Simulation summary

Ca1 F6 In1 [No. 225] by PBEsol => volume 20.0 Å³/atom
NbSn2S3Se3 [R3] by rev-vdW-DF2 => volume 24.4 Å³/atom